| crystal | symmetry | system | method | rigid decohesion energy at an opening of 0.25 Å [J m-2] | rigid decohesion energy at an opening of 0.45 Å [J m-2] | rigid decohesion energy at an opening of 0.51 Å [J m-2] | rigid decohesion energy at an opening of 0.65 Å [J m-2] | rigid decohesion energy at an opening of 0.9 Å [J m-2] | rigid decohesion energy at an opening of 1.4 Å [J m-2] |
|---|---|---|---|---|---|---|---|---|---|
| Co | P6₃/mmc | cleavage along a (0001) plane doped with Ge at Co sites, Ge areal density 4.78 nm⁻², i.e. 1 per 4 in-plane primitive cells, uncharged cell, interlayer spacing 1.98 Å at the cut | GGA-PBEsol | 0.381 | 0.970 | 1.161 | 1.604 | 2.323 | 3.343 |